SrPtCu4 (P-6m2) | DFT (PBEsol) | average volume per atom 15.9 Å³/atom
Pt3W (P63/mmc, no. 194) | DFT (PBEsol) | average volume per atom 15.1 Å³/atom